DFT results

isolated system of one neutral calcium atom and one neutral molybdenum atom, lowest state found, E(AB) − E(A) − E(B); scalar-relativistic LDA (remark: not checked against measurements); energy relative to the separated atoms at R = 0.6 Å 848.1 eV; energy relative to the separated atoms at R = 0.7 Å 511.2 eV; energy relative to the separated atoms at R = 0.8 Å 306.0 eV; energy relative to the separated atoms at R = 0.9 Å 184.8 eV; energy relative to the separated atoms at R = 1 Å 116.2 eV; energy relative to the separated atoms at R = 1.1 Å 73.74 eV
bare C54-TiSi2(001), reaction Ru(cymene)(chd) → Ru(cymene)* + chd* (with further changes of bonds; Ru(cymene)(chd) = (1,3-cyclohexadiene)(p-cymene)ruthenium), 1.57 nm² cell; r2SCAN+rVV10 (remark: the slab has a lower form); lower bound on the imaginary frequency along the reaction coordinate at the transition state 70 cm⁻¹
Ti-substituted Pca2₁ Hf0.5Zr0.5O2, 6.25% of cation sites, coherently strained (001) film, -3% biaxial, disorder represented by one Hf15Zr15Ti2O64 quasirandom cell, single ferroelectric domain, 1-axis long, 3-axis parallel to the fluorite-referenced polarization; PBEsol (remark: not checked against measurements); piezoelectric stress constant e31 -0.73 C m⁻²; piezoelectric stress constant e32 -1.88 C m⁻²; piezoelectric stress constant e15 -0.01 C m⁻²; piezoelectric stress constant e24 0.99 C m⁻²
gaseous MoO2EtCl, name: chloro(ethyl)dioxomolybdenum; ωB97M-V//ωB97X-D3(BJ) (remark: not checked against measurements); vertical IP 10.69 eV; adiabatic ionization energy 9.93 eV; vertical EA 1.60 eV; EA_ad 2.27 eV; vertical detachment energy of the anion 2.74 eV
H_O (one H on an O site) in amorphous In-Ga-Zn oxide with In:Ga:Zn = 1:1:2; DD-PBE0 (remark: a learned potential made the glass; not checked against measurements; leaves out levels buried in the valence band; some of its traps are shallow in r2SCAN, and may ionise in a larger cell); inter-site standard deviation of the occupied defect-state Kohn-Sham eigenvalue, charge -1 0.36 eV
Ru(0001) (clean), band of the skeletal bend at Mo bonded to five F and three Ru (mixed with the skeletal bend at Ru bonded to F and 9 Ru; Ru-F stretch of F bonded to Mo and Ru; 5 modes per cell) at the reacting site after the step MoF6 → MoF5* + F*, cell area 1.0 nm²; PBEsol (remark: such values missed their lab check in r2SCAN+rVV10; the product may have lower forms); harmonic vibrational frequency (intensity-weighted average) 353 cm⁻¹
the aqueous cleavage of the Sn-O bond of Sn(CH3)(OH)2-OSn(OH)2CH3 (a cluster model of a tin-oxo resist) by HF with H3O⁺, 3 further explicit waters, etchant at 1 mol/L, its parts already together, a path on which the metal first binds the new group; LC-ωPBE-D3(BJ)/SMD//B3LYP-D4 (remark: this method missed its lab check; includes the metal's uptake of water; the metal may hold too few waters; forms with a further bridge, which can be much lower, were left out); G_rel of the reactant complex (RC) at 25 °C, with the infinitely separated reactants set to zero -52.0 kJ/mol; first transition-state free energy referenced to the reactants at infinite separation (tin–fluorine bond formation, 25 °C) -16.7 kJ/mol; free energy at 25 °C of the intermediate with the bond unbroken and a new non-aqua ligand on the metal centre, relative to the isolated reactants -77.9 kJ/mol; relative free energy of TS2 at 25 °C (Sn-O cleavage, separated reactants taken as zero) -34.0 kJ/mol; G_rel of the product complex (25 °C, reference: infinitely separated reactants) -49.8 kJ/mol
AlN (P6_3mc), ordered alloy formed by replacing 1 out of every 8 N atoms with As, WZ structure, P3m1 Al8N7As cell, charge state q = 0, (10-10)[-12-10] shear loading, other σij = 0; r²SCAN; length of the most stretched Al–N bond at 15.8% shear strain 2.047 Å; length of the most stretched Al–N bond at 17.5% shear strain 2.066 Å; length of the most stretched Al–N bond at 19.2% shear strain 2.088 Å; length of the most stretched Al–N bond at 21% shear strain 2.113 Å; length of the most stretched Al–N bond at 24.5% shear strain 2.165 Å; length of the most stretched Al–N bond at 28% shear strain 2.222 Å
4H-SiC (P6_3mc), substitutional copper impurity at the silicon site, 4H polytype, charge -1, spin 1, on the hexagonal site of Si, about C3v symmetry, nucleus: C with 4 Si at 1.88 to 1.89 Å, 4.8 Å from the atom with the most spin, mean of 3 alike; HSE06 (remark: not fully relaxed); isotropic ¹³C hyperfine coupling constant 2.61 MHz; ¹³C anisotropic hyperfine parameter b (A∥ = a + 2b) 0.89 MHz; net unpaired spin inside the atomic Voronoi polyhedron 0.014 electrons; s-projected spin magnetization within the atom's PAW sphere 0.001 electrons; local p-channel spin population (PAW-sphere projection) 0.008 electrons
gas-phase dissociation WCl5(OMe2) → WCl4(OMe2) + Cl; r2SCAN-D4//ωB97X-D3(BJ) (remark: not checked against measurements); energy required to break the bond at T = 0 K 2.97 eV
gaseous GaO2⁺, triplet, cation of: gallium dioxide; ωB97X-D3(BJ) (remark: a ground state's spin is unsure); net Hirshfeld charge on the Ga atom 1.13 e; q_Hirshfeld per O atom -0.07 e; Hirshfeld spin density on Ga 0.09; Hirshfeld spin population on each O atom 0.95
amorphous indium gallium zinc oxide with an atomic ratio of In:Ga:Zn = 1:4:1, H atom (neighbours Ga at 1.62 Å (which has 3 O), Ga at 1.81 Å (4 O); nearest O at 2.55 and 2.64 Å; H at 2.25 Å) at an O vacancy holding two H (charge +1; as two H on metals; the missing O was bonded to 3 Ga and 1 Zn; nearest metals Ga at 1.8 Å, Ga at 2.0 Å, Ga at 2.4 Å, Zn at 2.5 Å and Ga at 3.5 Å); HSE06 on r2SCAN geometries (remark: a learned potential made the glass; the structure isn't a minimum in HSE06; this form is never the stable one in HSE06); s-projected atomic spin population (PAW sphere) 0.007 electrons
gas-phase reaction AlMe2(SiMe3) → AlMe2 + SiMe3; a collision-limit estimate on r2SCAN-D4//PBE0-D3(BJ) (remark: not checked against measurements); upper limit of log10 k∞ (k∞ in s⁻¹) at 200 °C -11.1; upper limit of log10 k∞ (k∞ in s⁻¹) at 300 °C -6.1; upper limit of log10 k∞ (k∞ in s⁻¹) at 400 °C -2.5
adsorbed layer of F atoms on Si-terminated NiSi2(111), surface cell area 1.15 nm²; RPBE//rev-vdW-DF2 (remark: not checked against measurements; the surface itself rearranges; may be far too high, as forms that rebuild the surface were set aside); mean reaction energy per adsorbate for forming the adlayer from F2(g), at 10.4 nm⁻² -3.64 eV; mean reaction energy per adsorbate for forming the adlayer from F2(g), at 13.0 nm⁻² -3.57 eV; mean reaction energy per adsorbate for forming the adlayer from F2(g), at 16.5 nm⁻² -3.48 eV; mean reaction energy per adsorbate for forming the adlayer from F2(g), at 17.4 nm⁻² -3.45 eV; mean reaction energy per adsorbate for forming the adlayer from F2(g), at 18.2 nm⁻² -3.44 eV
amorphous indium gallium zinc oxide with an atomic ratio of In:Ga:Zn = 5:1:3, Zn atom (bonded to 4 O at 1.91 to 2.06 Å), quenched structure 4, no defects; r2SCAN with semicore states (remark: such values missed their lab check; a learned potential made the glass; the sign means little, as η is near 1); ⁶⁷Zn NMR quadrupolar coupling parameter C_Q 17.8 MHz
tetragonal P42/nmc phase of HfO2 with Al (6.25% of cation sites) and Ti (3.12% of cation sites), charge-balanced by vacancies on 1.56% of the O sublattice, cell and ions relaxed to zero stress, single Hf29Al2TiO63 SQS cell; PBEsol (remark: not checked against measurements; the tetragonal cell is distorted, and is tetragonal only on average); smallest of the three pseudocubic lattice parameters 5.034 Å; intermediate-length cell edge in the pseudocubic setting 5.045 Å; longest pseudocubic lattice constant 5.163 Å
an adlayer of CH3C on Ni/Si-terminated NiSi(111), 1.16 nm² cell; r2SCAN+rVV10//rev-vdW-DF2 (remark: not checked against measurements; the surface itself rearranges; may be too high, as it was run without spin); ΔEf per adsorbate at 6.9 nm^-2 vs. CH4(g) and H2(g), mean 1.96 eV; ΔEf per adsorbate at 8.6 nm^-2 vs. CH4(g) and H2(g), mean 2.19 eV; ΔEf per adsorbate at 9.5 nm^-2 vs. CH4(g) and H2(g), mean 2.30 eV; ΔEf per adsorbate at 10.4 nm^-2 vs. CH4(g) and H2(g), mean 2.44 eV
superlattice built from repeated rutile TiO2/SnO2 (100) bilayers, alternating 1 and 1 cation planes, zero stress; LDA (remark: not checked against measurements); ΔE relative to 0.5 TiO2 (rutile) + 0.5 SnO2 (rutile) 59.0 meV per formula unit
Ru_4 on single-layer WS2, no reaction with the surface; rev-vdW-DF2 (remark: the same calculation in r2SCAN+rVV10 missed its lab check); energy of the heaped or upright form less the flat-lying form -0.94 eV
Si(100) 2×1 with both atoms of every dimer bearing one H, etch step (*Ge)(*Si)(*SiH)SiH + HCl(g) → (*Si)(*SiH)SiHCl + *GeH (HCl breaking the Si-Ge back bond; Ge in place of one of the site's Si neighbours), 1.18 nm² surface cell; r2SCAN+rVV10 (remark: not checked against measurements); initial-state adsorption energy E_ads (negative values indicate binding) -0.17 eV; reaction energy from the separated reactants to the product -0.08 eV
Ti(CH3NCH2)(N(CH3)2)2Cp adsorbed on Al-terminated Al3Ti(110); rev-vdW-DF2 (remark: this method missed its lab check); ΔEf [Ti(s), CH4(g), NH3(g), H2(g) reference] 8.79 eV
Ti(N(CH3)2)2(NH2)Cl2 adsorbed on N/Ti-terminated TiN(100); r2SCAN+rVV10//rev-vdW-DF2 (remark: the same calculation in rev-vdW-DF2 missed its lab check); formation energy (reference states: Ti(s), CH4(g), NH3(g), HCl(g), H2(g)) -4.49 eV
amorphous SiO2 surface with an OH density of 4.1 nm⁻², etch step (*O)SiF3 + HF(g) + HF(g) → *OH + HF(g) + SiF4(g) (HF breaking the last Si-O back bond, with a second HF as the proton's relay; once the site has reacted with 2 HF), one Si at the site coordinated before the step to F at 1.57, 1.57 and 1.57 Å and O at 1.59 Å, 1.45 nm² simulation cell; RPBE//r2SCAN+rVV10 (remark: not checked against measurements; one patch of a glass that a learned potential made; one site of one small amorphous model; the surface is metastable, as it has a lower form); combined adsorption energy of the two reactant molecules before reaction (negative = exothermic) -0.78 eV; reaction energy ΔE = E(separated products) − E(separated reactants) -0.37 eV; ΔE_rxn (separated reactants → separated products, most favourable site found) -0.26 eV; reaction energy from the separated reactants to the adsorbed products, before desorption -0.11 eV; E_des of both gaseous products -0.27 eV
EtI adsorbed on W(110), with half a layer of O in threefold hollows (2×1), molecularly adsorbed at 0.88 per nm²; r2SCAN+rVV10; Q_Bader(adsorbate), net 0.13 e; Φ(with adsorbate) − Φ(without adsorbate) -1.06 eV